DFT-PBEsol gives the trigonal NTaW (11-20) surface (space group P3m1, trigonal) (6.1 Å thick) a γ<sub>surf</sub> of 2.52 J/m².
r2SCAN+SOC gives the triclinic C<sub>3</sub>Hf<sub>2</sub>Zr<sub>2</sub> (001) surface (space group P-1, triclinic) (11.2 Å thick) (remark: doubtful: it includes the strain energy of another functional's geometry) a γ<sub>surf</sub> of 2.17 J/m².
TASK gives orthorhombic Cu<sub>4</sub>GeHg<sub>2</sub>S<sub>8</sub>Sn (space group Amm2, orthorhombic) a hole eff. mass (directional harmonic avg.) of 0.332 m_e.
DFT-PBEsol predicts that the trigonal Hg<sub>3</sub>S<sub>2</sub>Se (11-20) surface (space group P3m1, trigonal) (8.4 Å thick) (remark: doubtful: the cells may differ in a second way, such as a distortion that only some of them made, so their differences needn't come from the stated change) has an ionization potential (IP) of 5.44 eV.